First-principles data

SrAl4O7 (space group C2/c) (+2% biaxial strain in the (001) plane, other dimensions held) was studied in rigid-ion Morse (force field), where its energy relative to the unstrained cell equals 7.499 meV/atom and its mean in-plane stress, positive in tension equals 4.566 GPa.
Zn2STe (space group P3m1) (+3% uniaxial strain along [0001]) was studied in DFT-r2SCAN, where its energy relative to the unstrained cell equals 6.795 meV/atom and its uniaxial stress, positive in tension equals 3.150 GPa.
layered lithium niobite (-3% [11$\bar{2}$0] uniaxial strain, lateral dimensions fixed) was studied in MS0, where its energy relative to the unstrained cell equals 13.63 meV/atom and its uniaxial stress, positive in tension equals -14.97 GPa.
Within SevenNet-0+D3(BJ) (machine-learned potential), Al$_2$PAs (space group P3m1) (uniaxial [0001] strain of +3%) is found to have an energy relative to the unstrained cell of 6.853 meV/atom and a uniaxial stress, positive in tension of 3.515 GPa.
3R-silver indium oxide (+0.8% equibiaxial strain in (11$\bar{2}$0)) was studied in DFT-PBEsol, where its energy relative to the unstrained cell equals 1.322 meV/atom and its mean in-plane stress, positive in tension equals 2.018 GPa.
TaRuNiCu (space group Pmmm) (-2.4% biaxial (001) strain at constant perpendicular cell length) was studied in PET-OMat-S (machine-learned potential), where its energy relative to the unstrained cell equals 27.90 meV/atom and its mean in-plane stress, positive in tension equals -14.79 GPa.
C (space group Fd-3m) (+3% biaxial strain in the (110) plane) was studied in PET-OMat-S+D3(BJ) (machine-learned potential), where its energy relative to the unstrained cell equals 35.99 meV/atom and its mean in-plane stress, positive in tension equals 32.23 GPa.
Within r2SCAN+D3(BJ)-ATM, MgCu$_2$SiSe$_4$ (space group Pmn2$_1$) (uniaxial [010] strain of -1.2%) is found to have an energy relative to the unstrained cell of 0.670 meV/atom and a uniaxial stress, positive in tension of -0.821 GPa.